DFT results

Task: estimate the DFT-r2SCAN result for monoclinic In2ScGa2AlN6 (Cm) (remark: doubtful: it includes the strain energy of another functional's geometry).
Answer: enthalpy of mixing ΔH_mix from the Cm end members In2Ga3AlN6 and In2Sc3AlN6 20.23 meV per atom